Formula	Case	Functional	Remark	Effective number of nearest neighbors around Sn	Largest Sn displacement magnitude u$_{max}$ from ideal positions [angstrom]	Largest O displacement magnitude u$_{max}$ from ideal positions [angstrom]
rutile TiO2 with 1 Sn for Ti in 8 formula units	stress-free, space group C2/m	r2SCAN+rVV10	not checked against measurements	6	0.00	0.09